With rev-vdW-DF2, we obtain for the band of the bend of OH bonded to Si (mixed with the Si-O stretch of OH bonded to Si; motion of the slab's own bonds; the 4th highest in wavenumber of 6 such; one mode per cell) at the reacting site before the step Si-O-H* + HfCl4 → Si-O-HfCl3* + HCl (earlier: SiCl4 binds at O-H and loses Cl as HCl, then H2O replaces the grafted group's Cl with OH, releasing HCl (three times)) on (101) surface of α-cristobalite SiO2 with 4.9 Q³ silanols/nm² (computational cell 1.6 nm² in area) (remark: not checked against measurements) an IR intensity per cell with the field normal to the surface of 0.1 km/mol.